{"compound": "Ga3BP4", "space_group": "R3m", "method": "DFT (PBEsol)", "CBM effective mass [m0]": 0.25}
{"compound": "rhombohedral SrThI₆", "space_group": "R-3", "method": "SG4", "CBM effective mass [m0]": 1.54}
{"compound": "monoclinic Cs₂Ti₂O₅", "space_group": "C2/m", "method": "r2SCAN meta-GGA", "remark": "doubtful", "CBM effective mass [m0]": 3.63}
{"compound": "trigonal RbLaSnBr₆", "space_group": "P312", "method": "DFT (PBEsol)", "remark": "doubtful: two programs disagree under PBEsol", "CBM effective mass [m0]": 3.91}